| Formula | Space group | Case | Theory | Remark | Result |
|---|---|---|---|---|---|
| PdAu | Pm-3m | superlattice with 1/1 periodicity | r2SCAN | doubtful: the average over energy may be far from the value at the Fermi level itself, and can even change the other way | DOS near E<sub>F</sub> (about ±0.4 eV) 0.790 states/eV per atom |
| Li<sub>2</sub>MnBr<sub>2</sub>Cl<sub>2</sub> | Cmmm | superlattice with 1/1 periodicity | EV93 | doubtful | hole effective mass (harmonic mean over directions) 1.919 m_e |
| TaNb<sub>5</sub> | P-3m1 | - | r2SCAN | - | calculated VBM–CBM gap 0.00 eV |
| TaNbB<sub>3</sub> | C2/m | superlattice with 2/2 periodicity | PET-OMat-S (machine-learned potential) | - | ΔE<sub>f</sub> -0.74 eV atom⁻¹ |
| SnAt<sub>2</sub> | - | two-dimensional (2D) nanosheet, bilayer, 180° twist, At on top of At | r²SCAN+rVV10 | - | EA 3.80 eV |
| SrAsH | R3m | - | HSE06 | - | effective mass of electrons 0.37 m_e |
| Ca<sub>2</sub>CdZnSe<sub>2</sub>S<sub>2</sub> | Pm | superlattice with 2/2 periodicity | PET-MAD-S 1.6+D3(BJ) (machine-learned potential) | - | shear modulus (VRH average) 8.03 GPa; aggregate Young's modulus Y (VRH) 22.81 GPa; Poisson's ratio (Hill) 0.419; longitudinal acoustic velocity (polycrystalline average) 4.010 km/s; speed of sound (shear waves, polycrystal) 1.496 km/s; Debye temperature Θ<sub>D</sub> from the average sound velocity 167.0 K |
| B11 TiAu | P4/nmm | - | LDA | doubtful: it includes the strain energy of another functional's geometry | ΔE<sub>f</sub> -0.48 eV atom⁻¹ |
| Ba<sub>2</sub>TaNbO<sub>6</sub> | P4/mmm | superlattice with 1/1 periodicity | PBEsol | - | volume 13.6 Å³/atom |
| monoclinic Zr2Ti2TeSSe6 | Pm, No. 6 | superlattice, 1/1 stacking | LDA | doubtful: it includes the strain energy of another functional's geometry | ΔE<sub>f</sub> -1.17 eV atom⁻¹ |
| Cr<sub>2</sub>Fe<sub>4</sub>CoRu | P-4m2 | superlattice with 1/1 periodicity | PBEsol | doubtful: the cells may be in different spin or electronic states, so their differences needn't come from the stated change | DOS near E<sub>F</sub> (about ±0.4 eV) 1.266 states/eV per atom; spin polarisation near the Fermi level 4.60 %; maximum local spin moment 1.350 μ_B |
| MgCoPtIn | P4/mmm | superlattice with 2/2 periodicity | TM | - | calculated VBM–CBM gap 0.00 eV |